{"compound": "ordered In0.625Ga0.375N", "space_group": "P-4", "system": "neutral point defect Vac_In (site 4 of 4), 32-atom simulation cell", "method": "DFT-PBE", "total spin magnetic moment of the cell [Bohr magnetons]": 3.001, "maximum local spin moment [Bohr magnetons]": 0.449}
{"compound": "In2GaAl2P5", "space_group": "Cm", "system": "Pb substituting for In (site 2 of 2), 1 in 6", "method": "AM05", "remark": "doubtful", "total spin magnetic moment of the cell [Bohr magnetons]": 0.009, "maximum local spin moment [Bohr magnetons]": 0.002}
{"compound": "ordered In0.5Al1.5O3", "space_group": "R3", "system": "point defect N_O (4-fold site), x_N = 16.7%", "method": "DFT-PBE", "total spin magnetic moment of the cell [Bohr magnetons]": 1, "maximum local spin moment [Bohr magnetons]": 0.572}
{"compound": "Li2TaNbO6", "space_group": "R3", "system": "neutral Li vacancy (site 1 of 2), 40-atom cell", "method": "DFT-r2SCAN", "total spin magnetic moment of the cell [Bohr magnetons]": 0.995, "maximum local spin moment [Bohr magnetons]": 0.067}